FePdGa₂ (space group P4/mmm, #123) by r2SCAN meta-GGA -> mean interband ε2 from 800 to 2500 nm 19
HfZrBi (space group I4mm, #107) by r2SCAN meta-GGA -> mean interband ε2 from 800 to 2500 nm 26
W₂B₃ (space group Imm2, #44) by r2SCAN meta-GGA -> mean interband ε2 from 800 to 2500 nm 35
Pd₄Cu₃In (space group I4/mmm, #139) by r2SCAN meta-GGA -> mean interband ε2 from 800 to 2500 nm 28
YNiCuSn₂ (space group I4̄m2, #119) by r2SCAN meta-GGA -> mean interband ε2 from 800 to 2500 nm 18
Ti₂CuB₂ (space group Cmmm, #65) by r2SCAN meta-GGA -> mean interband ε2 from 800 to 2500 nm 24
Ti₂VCu (space group P4/mmm, #123) by r2SCAN meta-GGA -> mean interband ε2 from 800 to 2500 nm 35
WPtCu (space group P4/nmm, #129) by r2SCAN meta-GGA -> mean interband ε2 from 800 to 2500 nm 45
NdFe₄Al₈ (space group I4/mmm, #139) by r2SCAN meta-GGA -> mean interband ε2 from 800 to 2500 nm 32
La₂Pd₃PtAs₄ (space group P4̄m2, #115) by r2SCAN meta-GGA -> mean interband ε2 from 800 to 2500 nm 34
Pd₆Ag₅Au (space group Cmmm, #65) by r2SCAN meta-GGA -> mean interband ε2 from 800 to 2500 nm 17
Pd₅GaSi (space group P4/mmm, #123) by r2SCAN meta-GGA -> mean interband ε2 from 800 to 2500 nm 27
NiRh₂Se₄ (space group C2/m, #12) by r2SCAN meta-GGA -> mean interband ε2 from 800 to 2500 nm 32
FeCoIr₂Be₂Si₂ (space group P4̄m2, #115) by r2SCAN meta-GGA -> mean interband ε2 from 800 to 2500 nm 17
ZrIr (space group Cmcm, #63) by r2SCAN meta-GGA -> mean interband ε2 from 800 to 2500 nm 30
LaScPd2Si2 (space group P-3m1) by r2SCAN meta-GGA -> mean interband ε2 from 800 to 2500 nm 18